Simulation summary

With HSE03, we obtain for Ga2IrRuSr (space group #119) a theoretical electronic band gap of 0.00 eV.
Calculations on a neutral W antisite on the Ta site (W_Ta) (site 1 of 2) in Ta2WV2C5 (space group #160) (supercell of 40 atoms) with r2SCAN+rVV10 (remark: doubtful: the cells may differ in a second way, such as a distortion that only some of them made, so their differences needn't come from the stated change) yield an average DOS within approximately ±0.4 eV of the Fermi level of 0.437 states/eV per atom.
Calculations on Sr2Rh4ZnSn3 (space group P-4m2) with optB86b-vdW yield an average DOS within approximately ±0.4 eV of the Fermi level of 0.491 states/eV per atom.
With PET-MAD-S 1.6 (machine-learned potential), we obtain for a neutral Bi vacancy (site 1 of 2) in Ca8Bi5S (space group I-4) (28-atom cell, from the pure elements) an E_f of 1.81 eV.
With PBEsol, we obtain for Cu3Ca2 (space group #164) a lowest ω_opt(Γ) (< 0 if imaginary) of 84.82 cm-1.
With TM, we obtain for a neutral native Hf interstitial (Hf_i) in Bi2Pd4Hf3Sb2 (space group #42) (relative to the pure elements, supercell of 33 atoms) (remark: doubtful: it includes the strain energy of another functional's geometry) an E_f of 0.22 eV.
Calculations on the (110) face of Pt2TaMg (space group #123) (film thickness 12.1 Å) with PBEsol yield a surface energy of 2.16 J m⁻².
With r²SCAN, we obtain for Mo on the Zr site (Mo_Zr) in SrZrO3 (strontium zirconate) (space group #62) (doped with 25% molybdenum) a total spin magnetic moment of the cell of 2 μB.
Calculations on the (110) face of Pt3Co (space group #123) (film thickness 7.7 Å) with PBEsol (remark: doubtful) yield a magnetic moment per atom of 0.67 μB per atom.
With r²SCAN, we obtain for the (101) face of RhNb2 (space group #140) (film thickness 8.0 Å) an average DOS within approximately ±0.2 eV of the Fermi level of 1.133 states/eV per atom.
With v2-sregTM, we obtain for a (001) film of Y2O3 (about 13 Å thick, with Lu for the outermost Y) an electron affinity χ of 1.84 eV.
Calculations on CaYS2 (space group P63/mmc) with r²SCAN yield a volume of 22.1 Å³/atom.